compound; space group; case; method; result
NbCo (010) surface; Pnma, No. 62; film thickness 5.9 Å; HSE06 hybrid DFT; density of states within about 0.2 eV of the Fermi level 0.698 states/eV per atom
MgFeIr₂ (110) surface; Fm-3m, No. 225; film thickness 4.3 Å; MVS; "density of states within about 0.2 eV of the Fermi level 0.764 states/eV per atom; spin polarisation near the Fermi level -15.81 %; largest spin moment on one atom 3.180 μB"
Hf₆CoPd₂ (010) surface; Amm2, No. 38; film thickness 13.7 Å; HSE06 hybrid DFT; density of states within about 0.2 eV of the Fermi level 0.716 states/eV per atom
AlB2-type BaGa₂ (11-20) surface; P6/mmm, No. 191; film thickness 17.5 Å; vdW-DF-cx; density of states within about 0.2 eV of the Fermi level 0.781 states/eV per atom
AlB2; P6/mmm; (10-11) surface, 10.2 Å film; DFT-LDA; density of states within about 0.2 eV of the Fermi level 0.100 states/eV per atom
NbSnS₂Se₂; C2/m, No. 12; -; r2SCAN meta-GGA; density of states within about 0.2 eV of the Fermi level 0.414 states/eV per atom
SrZn₂Ge₂; P4/nmm, No. 129; -; r2SCAN meta-GGA; density of states within about 0.2 eV of the Fermi level 0.218 states/eV per atom
Rh₃Ni (111) surface; Pm-3m, No. 221; film thickness 6.4 Å; HSE06 hybrid DFT; "density of states within about 0.2 eV of the Fermi level 0.606 states/eV per atom; spin polarisation near the Fermi level -10.49 %; largest spin moment on one atom 1.383 μB"
BaRuIrAs2; I-4m2; (100) surface, 6.1 Å film; HISS; density of states within about 0.2 eV of the Fermi level 0.341 states/eV per atom
Rh₂NiAl₃ (110) surface; P4/mmm, No. 123; film thickness 8.4 Å; HISS; density of states within about 0.2 eV of the Fermi level 0.297 states/eV per atom
MnS₂ (manganese disulfide); P-3m1, No. 164; isolated sheet, thickness of 2 layers; rVV10+SOC; "density of states within about 0.2 eV of the Fermi level 0.297 states/eV per atom; largest spin moment on one atom 2.854 μB; largest orbital moment on one atom, in size 0.001 μB"
Ti₂CO (110) surface; I4₁/amd, No. 141; film thickness 9.0 Å; DFT (PBEsol); density of states within about 0.2 eV of the Fermi level 0.370 states/eV per atom